Computed values

Si0.5Ge0.5(100)-(2×1), with one H on each dimer atom, then modified (H replaced by F: 4.9 per nm²), recoil ejection of Ge from the surface, kick along the outward normal to the Ge atom, which has 2 Ge-Si and 1 Ge-Ge bonds to the surface and lies 2.62 Å below the highest atom, 1.22 nm² cell at 0 K, one trajectory after a recoil of 7.486 eV | r2SCAN molecular dynamics | sphere-integrated magnetic moment on the Ge after 136.3 fs 0.69 μB | sphere-integrated magnetic moment on the Ge after 173.8 fs 0.71 μB | sphere-integrated magnetic moment on the Ge after 217.3 fs 0.74 μB